Sc4NiCu3 (space group P4/mmm), neutral antisite nickel on the copper sublattice (site 2 of 2), supercell size: 32 atoms | r2SCAN | mean outward relaxation of the nearest neighbours around the defect -0.034 Å | greatest distance moved by any host atom 0.038 Å
RuPtNi3Al5 (110) (space group P4mm), film 4.2 angstroms in thickness | HSE12 | computed band gap 0.00 eV
Au4CuSn3 (space group P-6m2) | r2SCAN | mean density of states in a window of roughly ±0.4 eV centred on E_F 0.383 states/eV per atom
CuF3 (space group Im-3), neutral native fluorine interstitial, 32-atom host supercell, F-rich regime | r2SCAN (remark: doubtful: the cells may differ in a second way, such as a distortion that only some of them made, so their differences needn't come from the stated change) | defect formation enthalpy ΔH_f 1.77 eV
KAg3Cl2F4 (space group Cmmm) | r2SCAN (remark: doubtful: the cell and its end members may not have kept one structure) | excess enthalpy over a mechanical mixture of Cmmm KAg3Cl6 and Cmmm KAg3F6 80.64 meV/atom
TiPtAl5 (space group P4/mmm) | r2SCAN | lattice parameter along the a axis 4.165 Å | cell parameter along the c axis 6.588 Å | mass density 5.490 g cm⁻³ | average nearest-neighbor distance 2.602 Å | mean bond length at the Pt site for 8-fold coordination 2.525 Å
ScNi8Au3 (space group R3m), neutral missing gold atom (next to 1 Au, 12 Ni and 3 Sc), supercell size: 36 atoms | r2SCAN | mean density of states in a window of roughly ±0.4 eV centred on E_F 1.091 states/eV per atom
TaNbN2 (space group P-3m1), sulfur substitutional on nitrogen, 5.56% S-doped | rMS-RPBEl | mean density of states in a window of roughly ±0.4 eV centred on E_F 0.295 states/eV per atom
Cr3B2 (space group P4/mbm) | HISS | mean density of states in a window of roughly ±0.2 eV centred on E_F 0.428 states/eV per atom
Cu2ZnGeTe4 (space group I-42m), arsenic substitutional on zinc, 1 of 4 replaced | WC (remark: doubtful: it includes the strain energy of another functional's geometry) | substitution energy E_sub 1.74 eV
Hf3TiS8 (space group R-3m) | rVV10 | computed minimum direct band gap 0.559 eV
MgPtAl (space group Pnma), neutral Pt vacancy, 24-atom cell | vdW-DF-cx | mean density of states in a window of roughly ±0.4 eV centred on E_F 0.346 states/eV per atom